Simulation summary

rhombohedral Al$_2$ScLaO$_6$ (space group R32, #155) by r2SCAN → volume 10 Å³/atom
tetragonal HfMgO$_3$ (space group P4mm, #99), using the MgTiO$_3$ cell parameters by GW (G0W0@PBEsol) → calculated band gap 3.5 eV